O1-NiO₂, under uniaxial strain of -1.6% in the [1-100] direction by SevenNet-0+D3(BJ) (machine-learned potential) -> strain energy per atom 1.568 meV/atom, uniaxial stress σ (positive in tension) -3.217 GPa
CsLiI₂ (P4/nmm) by HSE -> heat of formation -1.58 eV atom⁻¹
AuSi₂P₃ (Imm2) by r²SCAN -> frequency of the lowest Γ-point optical mode (negative values denote imaginary frequencies) 41.31 1/cm, mean phonon thermal conductivity κph at a temperature of 300 K 9.039 W/(m·K), average lattice thermal conductivity of the isotopically pure crystal at 300 K 9.113 W/(m·K)
CuNiSb₂ (P-3m1) by r²SCAN -> phonon-limited in-plane resistivity ρab at 300 K 7.899 μΩ-cm, phonon-limited resistivity along the c axis at 300 K 13.47 μΩ-cm, electron-phonon interaction constant lambda 0.307, electronic mean free path ℓ at 300 K 13.53 nm
HgZn₃TeS₃ (Cm) by WC -> harmonic mean of the directional hole effective masses 0.265 m0, enthalpy of mixing ΔH_mix from the Cm end members HgZn₃S₄ and HgZn₃Te₄ 25.86 meV/atom
SrAg₂Al₂ (I4/mmm) by GGA-PBEsol -> volume per atom 21.7 Å³ per atom
Pb₂SBr₂ (R-3m) by r2SCAN+rVV10 -> frequency of the lowest Γ-point optical mode (negative values denote imaginary frequencies) 39.24 1/cm
CeAu₂In (Fm-3m) by PET-OMat-S (machine-learned potential) -> heat of formation -0.66 eV atom⁻¹
HfGeN₂O (I4mm) by GGA-PBEsol -> C44 16.84 GPa, νH 0.394
Co4Pt (Immm), on the lattice of Co4Ni by GGA-PBEsol -> calculated VBM–CBM gap 0.00 eV
SrCaY4Ag4Au2 (Imm2) by MACE-MPA-0 (machine-learned potential) -> heat of formation -0.50 eV atom⁻¹
K₂ZnGeCl₆ (R3), +1.5% isotropic strain within the (10-10) plane by PET-OMAD-S (machine-learned potential) -> strain energy per atom 0.405 meV/atom, average of the two in-plane principal stresses (tension taken as positive) 0.169 GPa
Na2Pd3O4 (Immm) by MS1 (remark: doubtful: the cell isn't fully relaxed) -> calculated VBM–CBM gap 0.65 eV
Ga₂Si₄O₁₁ (P-1) by MACE-MPA-0+D3(BJ) (machine-learned potential) -> heat of formation -2.66 eV atom⁻¹
POF (P2₁) by DD-RSH-CAM -> calculated VBM–CBM gap 7.56 eV
Ta₂WTiC₄ (Amm2) by r²SCAN -> volume per atom 11.1 Å³ per atom
Sn₂Si₇C (R3m), -0.75% isotropic strain within the (0001) plane by OFR2 -> calculated VBM–CBM gap 0.00 eV
Ti₂NbAl₃ (P-3m1) by PET-OMAD-S (machine-learned potential) -> frequency of the lowest Γ-point optical mode (negative values denote imaginary frequencies) 118.6 1/cm
CaZn₃SeTe₃ (R3m), under biaxial strain of +1.6% in the (0001) plane, other dimensions fixed by GGA-PBEsol (remark: without LO-TO splitting) -> maximum zone-center phonon frequency (no LO-TO splitting) 220 1/cm
KNa₂P (Pmmn), -0.75% isotropic strain within the (001) plane by r²SCAN -> frequency of the lowest Γ-point optical mode (negative values denote imaginary frequencies) 51.94 1/cm
KNaTl₂Si₂ (P4mm) by GGA-PBEsol (remark: without LO-TO splitting) -> maximum zone-center phonon frequency (no LO-TO splitting) 232 1/cm
rhombohedral Al₄C₃, [1-100]–[0001] shear strain: +2.25% by r²SCAN -> frequency of the lowest Γ-point optical mode (negative values denote imaginary frequencies) 176.9 1/cm, direction-averaged optical dielectric constant 7.248, polarization-averaged long-wavelength refractive index 2.692 [experiment: unstrained Al4C3 (hexagonal, R-3m): refractive index 2.7 (at 589 nm)]
Cd₃ZnS₃Se (Pm) by DFT-LDA -> volume per atom 23.1 Å³ per atom
h-BN (P6₃/mmc), under uniaxial strain of -1.5% in the [1-100] direction by DFT-LDA -> strain energy per atom 5.331 meV/atom, uniaxial stress σ (positive in tension) -13.10 GPa
TlCu₂InCl₆ (R-3) by PET-OMat-S (machine-learned potential) (remark: without LO-TO splitting) -> maximum zone-center phonon frequency (no LO-TO splitting) 267 1/cm
chalcopyrite MgSiAs₂, under biaxial strain of -3% in the (110) plane, other dimensions fixed by DFT-LDA -> strain energy per atom 19.95 meV/atom, average of the two in-plane principal stresses (tension taken as positive) -4.819 GPa
Cs₃TlF₄ (R3m), -1% isotropic strain within the (0001) plane by r²SCAN (remark: without LO-TO splitting) -> maximum zone-center phonon frequency (no LO-TO splitting) 214 1/cm
Cs₂GeP₂ (Ibam), -2.4% isotropic strain within the (100) plane by HSE -> longest Ge–neighbour distance in the first coordination sphere 2.346 Å, relative change in the (100) interplanar spacing 2.101 %
SnHgS₂ (P-3m1) by PET-MAD-S 1.6 (machine-learned potential) -> Hill shear modulus 8.10 GPa, isotropic Young's modulus in the Voigt–Reuss–Hill (VRH) scheme 21.46 GPa, C11 80.10 GPa, C12 26.98 GPa, C13 2.14 GPa, C33 17.67 GPa
ZnCu2SnTe3Se (Cm) by SevenNet-0 (machine-learned potential) (remark: without LO-TO splitting) -> maximum zone-center phonon frequency (no LO-TO splitting) 176 1/cm
Pb₂Sn₂S₃Se (R-3m), under uniaxial strain of -3% in the [0001] direction by GGA-PBEsol (remark: without LO-TO splitting) -> maximum zone-center phonon frequency (no LO-TO splitting) 231 1/cm
Co₃Ni₂ (C2/m) by HSE (remark: doubtful: the cell isn't fully relaxed) -> heat of formation -0.08 eV atom⁻¹